According to vdW-DF2, C2H2 adsorbed on Ru(0001), with a quarter layer of O in hcp hollows (2×2) (coverage 0.99 per nm², intact) has a shortest bond from adsorbate C to surface Ru of 2.09 Å.